DFT results

| crystal | symmetry | system | method | remark | result |
|---|---|---|---|---|---|
| A15 Nb3Ga | Pm-3n | - | SCAN | - | N(E) within ~0.2 eV of E_F 1.357 states/eV per atom |
| ordered Sn0.5Ge0.5 | Imm2, #44 | - | vdW-DF-cx | - | N(E) within ~0.2 eV of E_F 0.100 states/eV per atom |
| LaNiAl3 | I4mm, #107 | - | revPBE | - | N(E) within ~0.2 eV of E_F 0.557 states/eV per atom |
| Ag2Cu2Al | R3m, #160 | +2.4% uniaxial strain along [0001] | PBEsol | doubtful: the k-mesh, or the interpolation on it, may be too coarse | N(E) within ~0.2 eV of E_F 0.288 states/eV per atom |
| MnFePd6 | P4/mmm, #123 | on the lattice of MnFeNi6 | optB86b-vdW | - | N(E) within ~0.2 eV of E_F 0.772 states/eV per atom; spin polarisation in the vicinity of the Fermi level -4.86 %; maximum spin magnetic moment on a single atom 3.298 μ_B |
| InB2N2Sb | P3m1, #156 | at 1.5 GPa | LDA | - | N(E) within ~0.2 eV of E_F 0.126 states/eV per atom |
| scandium antimonide | Fm-3m, #225 | on the lattice of ScAs | LDA | - | N(E) within ~0.2 eV of E_F 0.180 states/eV per atom; average Fermi velocity 7.789 10⁵ m/s |
| YPtZn | I4mm | +2.25% shear strain between [001] and [100] | MS2 | - | N(E) within ~0.2 eV of E_F 0.430 states/eV per atom; average Fermi velocity 5.261 10⁵ m/s |
| NiMo2 | P-3m1, #164 | on the lattice of NiAl2 | PBEsol | - | N(E) within ~0.2 eV of E_F 1.144 states/eV per atom; ħω_p (directional average) 5.811 eV; unscreened plasma energy in the basal plane 6.360 eV; Drude plasma energy ħω_p along the c axis 4.519 eV; directionally averaged resistivity–mean free path product 6.513 10⁻¹⁶ Ω m²; resistivity–mean free path product in the basal plane 5.632 10⁻¹⁶ Ω m² |
| Co5Cu3 | Fmm2, #42 | - | LDA | - | N(E) within ~0.2 eV of E_F 1.035 states/eV per atom; spin polarisation in the vicinity of the Fermi level -65.45 %; maximum spin magnetic moment on a single atom 1.488 μ_B |
| Ti2NbTa2C5 | R3m, #160 | -3% uniaxial strain along [0001] | PBEsol | - | N(E) within ~0.2 eV of E_F 0.320 states/eV per atom; ΔE vs. the undeformed cell 14.30 meV/atom; uniaxial stress (tension positive) -14.20 GPa |
| BaLaTi2O6 | Fm-3m, #225 | - | LDA | - | N(E) within ~0.2 eV of E_F 0.246 states/eV per atom; Voigt–Reuss–Hill shear modulus 112.6 GPa; VRH-averaged elastic modulus E 286.1 GPa; elastic modulus C11 378.4 GPa; elastic modulus C12 122.0 GPa; elastic modulus C44 103.3 GPa |
| ordered Zr0.5Ti0.5N | R-3m, #166 | - | PBEsol | - | N(E) within ~0.2 eV of E_F 0.385 states/eV per atom; average Fermi velocity 6.841 10⁵ m/s |
| B2 RuAl | Pm-3m | - | revPBE | - | N(E) within ~0.2 eV of E_F 0.781 states/eV per atom; average Fermi velocity 5.630 10⁵ m/s |
| PtNiGe2 | Pmc2_1, #26 | - | PBE | - | N(E) within ~0.2 eV of E_F 0.285 states/eV per atom |
| Sr2TiRuO6 | I4/m, #87 | +1.6% biaxial strain in the (001) plane, other dimensions held | PBEsol | doubtful: the run may have ended in a false, metastable or unconverged electronic or spin state | N(E) within ~0.2 eV of E_F 0.570 states/eV per atom; maximum spin magnetic moment on a single atom 0.001 μ_B |
| antiperovskite Mn3PdN | Pm-3m | - | r2SCAN | not the ground state | N(E) within ~0.2 eV of E_F 0.626 states/eV per atom; spin polarisation in the vicinity of the Fermi level -67.79 %; maximum spin magnetic moment on a single atom 3.706 μ_B |
| Ag5Pd3 | I4/mmm | - | vdW-DF-C09 | - | N(E) within ~0.2 eV of E_F 0.345 states/eV per atom |
| A15 trichromium silicide | - | at 4 GPa | SCAN | - | N(E) within ~0.2 eV of E_F 0.624 states/eV per atom |
| VTiGe2 | Cmmm, #65 | on the lattice of HfTiGe2 | vdW-DF-C09 | - | N(E) within ~0.2 eV of E_F 0.869 states/eV per atom; average Fermi velocity 2.642 10⁵ m/s |
| ZrMo2IrSi4 | Pm, #6 | - | PBEsol | - | N(E) within ~0.2 eV of E_F 0.676 states/eV per atom; spin polarisation in the vicinity of the Fermi level -3.04 %; maximum spin magnetic moment on a single atom 0.371 μ_B |
| EuPdRuAs2 | P4/nmm | - | PBE | doubtful | N(E) within ~0.2 eV of E_F 0.823 states/eV per atom; spin polarisation in the vicinity of the Fermi level 57.15 % |
| Al2Ni | Fm-3m, #225 | on the lattice of Al2Cu | optB86b-vdW | - | N(E) within ~0.2 eV of E_F 0.452 states/eV per atom; average Fermi velocity 8.781 10⁵ m/s; maximum spin magnetic moment on a single atom 0.000 μ_B |
| Al2B3Sb5 | R3m | - | LDA | - | N(E) within ~0.2 eV of E_F 0.066 states/eV per atom |